Simulation summary

With DFT-r2SCAN, we obtain for BaTb2PdO5 (P4/mbm) a field gradient Vzz (Ba) of -8.09 ×10²¹ V/m², a field gradient's asymmetry (Ba) of 0.00, a quadrupole coupling size (Ba) of 46.2 MHz and a highest NQR line (Ba) of 23.1 MHz.
Calculations on monoclinic Hf2Fe7 (C2/m, No. 12) with DFT-r2SCAN yield a nearest neighbours (Fe–Fe) of 2.41 Å and a nearest neighbours (Hf–Fe) of 2.83 Å.
With DFT-r2SCAN, we obtain for hexagonal Dy(OH)3 an electron density of states mass of 0.58 m_e, an effective density of conduction states at 300 K of 1.1e+19 per cm³, a distance to the next conduction band of 1.84 eV, a hole mass of 1.3 m_e, a hole density of states mass of 1.4 m_e and an effective density of valence states at 300 K of 4.2e+19 per cm³.
Calculations on tetragonal Sr2Pt4Ge3Si (P-4m2, No. 115) with DFT-r2SCAN yield a mean Bader basin volume (Sr) of 17.4 Å³, a mean Bader basin volume (Pt) of 24.0 Å³, a mean Bader basin volume (Ge) of 16.2 Å³ and a mean Bader basin volume (Si) of 14.1 Å³.
Calculations on monoclinic SrMg5Br12 (C2/m, No. 12) with r²SCAN+rVV10 yield a mean Bader basin volume (Sr) of 18.4 Å³, a mean Bader basin volume (Mg) of 6.0 Å³ and a mean Bader basin volume (Br) of 38.0 Å³.
With DFT-r2SCAN, we obtain for TiNiP2 (P4/nmm) a unscreened plasma energy of free electrons of 3.33 eV, a least unscreened plasma energy over polarisations of 2.20 eV, a lowest plasmon of 20.47 eV, a sunlight absorbed by an opaque piece of 40 %, a daylight through a 10 nm film of 16 % and a width of hyperbolic range of 0.00 eV.
Calculations on orthorhombic Y2FeCoSi4 (Amm2, No. 38) with DFT-r2SCAN yield a mean Bader basin volume (Y) of 14.8 Å³, a mean Bader basin volume (Fe) of 14.7 Å³, a mean Bader basin volume (Co) of 14.9 Å³ and a mean Bader basin volume (Si) of 18.0 Å³.
Calculations on rhombohedral Fr3Mn2O8 (R-3m, No. 166) with r²SCAN+U yield an electrons per atom (filled shells, Mn 3d) of 4.8, a band centre from the Fermi level (filled shells, Mn 3d) of -5.62 eV, an electrons per atom (filled shells, O 2p) of 4.7 and a band centre from the Fermi level (filled shells, O 2p) of -3.68 eV.
Calculations on orthorhombic KCu2VSe4 (Ama2, No. 40) with r²SCAN + SOC yield a valence spin splitting of 0.00 meV, a valence spin splitting coefficient α of 0.12 eV Å and a conduction spin splitting of 0.00 meV.
Calculations on tetragonal Y2Ni4InSn3 (P-4m2, No. 115) with DFT-r2SCAN yield a colour CIELAB (L*) of 71, a colour CIELAB (a*) of 3, a colour CIELAB (b*) of 5 and a colour CIELAB (C*) of 6.
With r²SCAN+rVV10, we obtain for triclinic ScPSe2S2 (P-1, No. 2) a field gradient Vzz (Sc) of -1.68 ×10²¹ V/m², a field gradient's asymmetry (Sc) of 0.62, a quadrupole coupling size (Sc) of 8.93 MHz, a highest NQR line (Sc) of 1.84 MHz, a field gradient Vzz (P) of -1.53 ×10²¹ V/m² and a field gradient's asymmetry (P) of 0.38.
With DFT-HSE06, we obtain for rhombohedral NaTaBr6 (R-3, No. 148) a theoretical least direct gap of 2.92 eV, a theoretical band gap with spin-orbit coupling of 2.67 eV and a theoretical least direct gap with spin-orbit coupling of 2.70 eV.